Simulation summary

crystal, space group, case, theory, remark, result
"amorphous multicomponent oxide with In, Ga and Zn cations in a mole ratio of 2:2:1", -, "O atom (bonded to 1 In, 1 Ga and 2 Zn; 3.72 Å from the defect) at interstitial H (charge +1; as a hydroxyl; nearest metals Ga at 2.4 Å, Zn at 2.5 Å, Ga at 2.5 Å, Ga at 2.8 Å and In at 2.9 Å)", DFT (r2SCAN), "not checked against measurements; a learned potential made the glass; includes a lasting rearrangement of the glass; without the cell's charged background, about 0.2 eV higher per unit of positive charge; with the core hole its sign may differ", "O 1s XPS binding energy shift (initial-state approximation) referenced to the mean of all O sites in the defect-free film -0.03 eV; O 1s BE shift (initial state only, same atom, defective minus pristine) -0.13 eV"
"hcp Ru(10-11) with 16.2 O atoms per nm², deposited at random and annealed", -, "mean of 2 samples, cut with its top layer 0.34 Å above the next, 105 Å² surface cell", LAK + Boltzmann transport, the same calculation in r2SCAN missed its lab check, "surface diffuseness 1 − p (0 = fully specular) 0.868; surface-scattering contribution to the resistivity–thickness product per surface, thick-film limit, averaged over current directions 7.80 μΩ cm nm; excess resistivity × film thickness per surface, thick-film limit, for current flow along [1-210] 7.20 μΩ cm nm; excess resistivity × film thickness per surface, thick-film limit, for current flow along [10-1-2] 8.40 μΩ cm nm"
isolated neutral La–Tl diatomic system, -, "lowest state found, E(AB) − E(A) − E(B)", scalar-relativistic ωB97M-V, not checked against measurements, interaction potential at an internuclear distance of 0.4 Å 9500.2 eV; interaction potential at an internuclear distance of 0.45 Å 6674.8 eV; interaction potential at an internuclear distance of 0.5 Å 4844.2 eV; interaction potential at an internuclear distance of 0.6 Å 2674.6 eV; interaction potential at an internuclear distance of 0.7 Å 1548.6 eV; interaction potential at an internuclear distance of 0.8 Å 944.1 eV
"H-covered GaN(0001), strained by −1.5% in its plane", -, "reaction H* + H* → H2(g) (recombinative desorption) at two neighbouring top atoms (Ga-H and Ga-H), three-quarters of the surface atoms H-terminated, A = 1.02 nm² per cell", HSE06-D3(BJ)//r2SCAN+rVV10, r2SCAN+rVV10 missed its lab check on barriers, activation energy 2.71 eV; reverse activation barrier measured from the adsorbed final state 0.40 eV
"Si(100)-(2×1), with one H on each dimer atom", -, "reaction Si-H* + Ru(PhEt)(Et-chd) → Si-Ru(PhEt)(Et-chd·H)* (Ru(PhEt)(Et-chd) = (1-ethyl-1,4-cyclohexadiene)(ethylbenzene)ruthenium), 1.18 nm² cell, gas at 10 Pa", transition-state theory on rev-vdW-DF2//r2SCAN+rVV10, "this method missed its lab check on sticking probabilities; a lower path may exist; crowded by its periodic images; the product can fall back, so it assumes a further step that takes 1 s; with estimated vibrations", "log10 of the site-normalized net reaction rate in s⁻¹ at 150 °C, with competing channels neglected -13.9; log10 of the site-normalized net reaction rate in s⁻¹ at 250 °C, with competing channels neglected -12.1; log10 of the site-normalized net reaction rate in s⁻¹ at 350 °C, with competing channels neglected -11.2; log10 of the site-normalized net reaction rate in s⁻¹ at 450 °C, with competing channels neglected -11.8"
aqueous [NiF3(H2O)3]⁻, -, "octahedral, triplet", ωB97M-V/SMD//B3LYP-D4 with no outer waters, -, minimum Ni–F Wiberg bond order 0.19; highest Wiberg bond index (WBI) between Ni and F 0.20; minimum nickel–water Wiberg bond index 0.12; largest Wiberg index between nickel and any aqua ligand 0.13
the aqueous reaction H3PO4 + Si(OH)(OSiH3)3 → Si(OH)(OSiH3)2(OP(O)(OH)2) + SiH3(OH), -, "undissociated molecules at 1 mol/L in pure water, no explicit solvent", PBE0-D3(BJ)/SMD//B3LYP-D4, checked against only a few measurements, ΔG of reaction (25 °C) 8.6 kJ/mol
HfSiO4, I41/amd, In on Hf's site, hybrid DFT (HSE06), a lower state may be missing; the host's gap may be too narrow; not checked against measurements, (+1/-1) level relative to the valence band maximum 0.52 eV; (+1/-1) level's depth below the conduction band minimum 6.70 eV